formula	case	theory	mean bond length ⟨d(Ru–C)⟩ [Å]	shortest intermolecular oxygen–hydrogen contact distance [Å]	smallest intermolecular H–H separation [Å]	shortest intermolecular carbon–hydrogen contact distance [Å]
solid Ru(C12H17O)(C5Me5) (C12H17O has SMILES C=C(C)C=C1C=C([O-])CC(C)(C)C1)	molecular crystal, space group P21/c, 4 formula units per primitive cell	rev-vdW-DF2	2.206	2.26	2.15	2.72